According to PW91, MgLa2TiO6 (space group P4/mmm, No. 123) (remark: doubtful) has an effective mass of electrons of 0.64 m_0.

According to DFT-PBEsol, CdSnO2 (space group P4/nmm, No. 129) has a density of 5.652 g/cm^3, a mean nearest-neighbor separation of 2.228 angstrom, a length of lattice vector a of 4.087 angstrom, a lattice constant c of 9.254 angstrom and a ⟨d⟩ from the Cd site to its 4 NNs of 2.175 angstrom.

At the DFT-PBE level, Fe2Co3Ni3 (space group Fmmm, No. 69) shows a net magnetization of 1.49 μB/atom.

According to DFT-PBEsol, Cu2Co3Ni3 (space group P4mm) has an average DOS within approximately ±0.2 eV of the Fermi level of 1.202 states/eV per atom, a spin polarisation in the vicinity of the Fermi level of -70.31 % and a largest local spin magnetic moment μ_spin of 1.671 Bohr magnetons.

According to DFT-PBE, CuZnSn2O6 (space group R3, No. 146) has a length of lattice vector a of 5.365 angstrom, a lattice constant c of 14.22 angstrom, a density of 6.496 g/cm^3, a mean nearest-neighbor separation of 2.061 angstrom, a distance from tin to the closest atom in its first coordination shell of 2.063 angstrom and a first-shell Sn bond distance (max.) of 2.160 angstrom.

According to DFT (r2SCAN), TiHfNbN3 (space group P3m1, No. 156) has a density of 9.409 g/cm^3, a mean nearest-neighbor separation of 2.174 angstrom, a length of lattice vector a of 3.113 angstrom and a lattice constant c of 7.598 angstrom.

According to PET-OMat-S (machine-learned potential), Mn3Ni9Ga4 (space group P4/mmm, No. 123) (+1.6% biaxial strain in the (001) plane, other dimensions held) has an E_strain of 5.859 meV atom⁻¹ and an average in-plane stress (σxx + σyy)/2 (tensile > 0) of 4.734 GPa.

At the PET-OMat-S (machine-learned potential) level, Cu2GaAlO4 (space group C2/m) (-1% biaxial strain in the (001) plane) shows a volume of 10.7 Å3/atom.